With r²SCAN+rVV10, we obtain for P-3m1 Sc<sub>2</sub>C (01-11) deposited on F-43m ZnS (110) (remark: this method failed a lab check: work of separation) an interfacial work of separation of 1.54 J/m2.